Simulation summary

crystal	symmetry	system	theory	remark	density of states N(E) averaged over approximately EF ± 0.2 eV [states/eV per atom]
Sn2CGe	P6_3mc, hexagonal	(10-10) face, 13.5 Å thick layer	DFT (PBEsol)	doubtful	0.477